Computed values

With r2SCAN, we obtain for orthorhombic Hf2Zr intermetallic (Pmmm) a volume of 22 Å³ per atom.